Computed values

## low-density non-crystalline InGaZnO4 (mass density 5.53 g/cm³), O atom (neighbours Ga at 1.82 Å (which has 4 O), Zn at 1.87 Å (4 O), Zn at 1.98 Å (4 O); 2.62 Å from the defect) at interstitial H (charge 0; as H on metal; nearest metals Zn at 1.8 Å, Zn at 1.8 Å, Zn at 3.4 Å, Zn at 3.4 Å and Ga at 3.5 Å)
HSE06 on r2SCAN geometries results
remark: a learned potential made the glass; this form is never the stable one in HSE06
oxygen-17 isotropic hyperfine coupling (HFC): -22.0 MHz
¹⁷O hyperfine coupling A_xx (smallest-magnitude principal value): -9.1 MHz
principal ¹⁷O HFCC (middle in magnitude): -9.3 MHz
largest-magnitude principal value of the ¹⁷O hyperfine tensor: -47.6 MHz